TiRhCo2 (P4/mmm) by DFT (LDA) => calculated bandgap 0.00 eV
YScV2O8 (I-4, no. 82), (001) plane strained biaxially by +1.5%, remaining dimensions unchanged by WC => calculated bandgap 2.44 eV
Mg3Cd (Pm-3m) by N12-SX => calculated bandgap 0.00 eV
ZnSb2Te (R3m, no. 160) by GAM (remark: doubtful: the gap is so narrow that the bands may be crossed or inverted) => calculated bandgap 0.09 eV